Calculated properties

Calculations on an O vacancy with added NH near the interface of nitrided SiO2 on the polar faces of 4H-SiC (0.9 Å past interface 1 into nitrided amorphous SiO2 on the 4H-SiC(0001) Si face) with HISS (remark: one site in one model; the passivant doesn't stay bonded at the defect; includes a wider rearrangement of the stack; not checked against measurements) yield a passivation reaction energy (negative if exothermic) exchanging atoms with N2 molecules and H2 molecules (Fermi level at mid-gap of 4H-SiC) of -3.37 eV and a passivation reaction energy (negative if exothermic) from NH3, releasing H2 (Fermi level at mid-gap of 4H-SiC) of -2.14 eV.